Simulation summary

| compound | system | theory | remark | result |
|---|---|---|---|---|
| single Cr atom on free-standing monolayer 1H-WSe2 with a V_WSe6 vacancy complex (one W and its six Se neighbours missing) | relaxed adsorbed position, 74 atoms per periodic cell of the sheet | r²SCAN+rVV10 | - | highest occupied molecular orbital (HOMO) energy with respect to the vacuum on the atom's side of the sheet -5.37 eV; absolute LUMO level on the vacuum scale, atom side -5.03 eV |
| gaseous AlF3(OMe2) | name: (dimethyl ether)trifluoroaluminium | ωB97M-V//ωB97X-D3(BJ) | the ion is at best metastable | Al 3s weight in the excess-electron MO of the fragmented anion 44 %; Al 3p weight in the excess-electron MO of the fragmented anion 33 %; F 2p weight in the excess-electron MO of the fragmented anion 13 %; fraction of the fragmented anion's excess-electron orbital lying outside the occupied free-atom shells 8 %; r_rms of the excess-electron orbital (fragmented anion) 1.9 angstrom |
| the second transition state in the aqueous cleavage of the Si-O bond of Si(OSiH3)2(NH2)-OSiH3 (a cluster model of silicon oxynitride) by water (helped by H3PO4) | 3 further explicit waters, etchant at 1 mol/L, associative path; at this point: H transfer | ωB97M-V/SMD//B3LYP-D4 | - | Wiberg bond order between the central Si and the leaving O 0.70; central Si atomic charge (IAO) 1.86 e; net atomic charge of the leaving O from IAO population analysis -1.01 e |
| Al_Co at the Σ3 (112)[1-10] STGB in fluorite-structured CoSi2 | one impurity atom per 1.04 nm² | r2SCAN | not checked against measurements | E_seg at the most stable segregation site, relative to a substitutional site in bulk CoSi2 (negative if bound) -0.59 eV |
| Ge(100)-(2×1) with one OH and one H on each dimer (OH all on the same side of the row) and adsorbed CO | coverage 0.78 per nm², reacted: CHO2 (with OH from the surface, on Ge) | RPBE-D3//r²SCAN+rVV10 | not checked against measurements; other products may be lower | reactive chemisorption energy, gas-phase reference (negative = exothermic) -0.95 eV |
| the aqueous cleavage of the Ti-N bond of Ti(NH2)3-NHTi(NH2)3 (a cluster model of a nitrogen-rich nitride of Ti) by F⁻ | 3 further explicit waters, etchant at 1 mol/L, a path on which the metal first binds the new group | ωB97M-V/C-PCM//B3LYP-D4 | this method missed its lab check; no saddle was found, so a constrained structure stands in for it; includes the metal's uptake of water; the metal may hold too few waters; forms with a further bridge, which can be much lower, were left out | Gibbs free energy change ΔG on going from the separated reactants to the second TS (Ti–N scission) at 25 °C -230.8 kJ mol⁻¹ |
| monoclinic (P21/c) Hf0.5Zr0.5O2 with Sn on 6.25% of the cation sites and uncompensated vacancies on 3.12% of the O sites | stress-free, one quasi-random Hf15Zr15Sn2O62 cell | r²SCAN+rVV10 | not checked against measurements | Hill-averaged bulk modulus 168 GPa; GH 87 GPa |
| gaseous CoS⁻ | quintet, anion of: cobalt monosulfide | PBE0-D3(BJ)//ωB97X-D3(BJ) | the triplet is spin-contaminated, so the true gap may differ much; a ground state's spin is unsure | quintet-to-triplet electronic energy change 0.13 eV |
| gas-phase electron-impact dissociative ionization e + Si(NH2)3 → Si(NH2)2⁺ + NH2 + 2e | - | ωB97M-V//ωB97X-D3(BJ) | not checked against measurements | thermodynamic threshold energy at 0 K 10.55 eV |
| a-InGaZnO (In:Ga:Zn = 2:1:2) | Ga atom (bonded to 5 O; 2.60 Å from the defect) at interstitial H (charge -1; as a hydroxyl; nearest metals Ga at 2.5 Å, Ga at 2.6 Å, Zn at 2.7 Å, Zn at 2.7 Å and Zn at 3.0 Å) | r2SCAN | not checked against measurements; a learned potential made the glass; it may ionize in a larger cell; metals trap two of the electrons, and in HSE06 such forms are almost never as stable as charge +1; includes a lasting rearrangement of the glass; without the cell's charged background, about 0.2 eV higher per unit of positive charge; with the core hole its sign may differ | Ga 1s XPS binding energy shift (initial-state approximation) referenced to the mean of all Ga sites in the defect-free film 0.09 eV; Ga 1s binding energy shift in the initial-state approximation, relative to the same atom without the defect 0.17 eV |
| surface dissociation step SiH2I2* + * → SiHI2* + H* on Co/Si-terminated CoSi(100) | - | harmonic transition-state theory on RPBE//rev-vdW-DF2 | an adsorbate has partly split; it probably has a faster way to split; an earlier saddle may be higher | log10(kf/s⁻¹) at 200 °C 6.6; log10(kf/s⁻¹) at 300 °C 7.7; log10(kf/s⁻¹) at 400 °C 8.5 |
| a-Al2O3 slab with 7.2 surface OH per nm² | inhibitor layer of 1,2-ethanedithiol (bound by ethanedithiol + OH* → C2H5S2* + H2O), lateral cell area: 1.11 nm² | r²SCAN+rVV10 | this method missed its lab check on layers' densities and losses; one patch of a glass that a learned potential made; the full layer is unfavourable at 200 °C and 100 Pa; the slab has a lower form | ΔE_rxn per added molecule, 1.8 → 2.7 nm⁻² 0.20 eV; ΔE_rxn per added molecule, 2.7 → 3.6 nm⁻² 0.59 eV |
| Mo | diffusion of Mo-site vanadium via Mo vacancies, path: the lowest for long-range travel | PBEsol | a rival form or path lies close; this method missed its lab check | volume of migration, defined as +∂Em/∂p 1.0 Å³; biaxial strain sensitivity of the activation energy for migration, (110) plane, tension positive, signed minimum over orientations -51 meV/%; rate of change of the diffusion barrier with equibiaxial tensile strain in the (110) plane, highest value over orientations 14 meV/%; strain sensitivity of the diffusion (migration) barrier, ∂Em/∂ε, uniaxial stress along [100], tension positive -8 meV/% |
| gas-phase dissociative ionization e⁻ + Co(allyl)(CO) → Co(CO) + allyl⁺ + 2 e⁻ | - | PBE0-D3(BJ)//ωB97X-D3(BJ) | not checked against measurements | thermodynamic threshold energy at 0 K 10.87 eV |
| splitting of surface-bound MoNBr2 into surface-bound MoNBr and one bromine adatom on the (001) face of beta-Mo2N terminated by molybdenum and nitrogen | - | rev-vdW-DF2 | this method puts whole depositions too far uphill | reaction energy with each species adsorbed separately -0.48 eV |
| gas-phase reaction AlHF2 → AlF2 + H | - | a collision-limit estimate on ωB97M-V//PBE0-D3(BJ) with Lindemann falloff | not checked against measurements | log10 of the upper-bound first-order rate constant (s⁻¹) at 300 °C under 100 Pa of N2 -20.6 |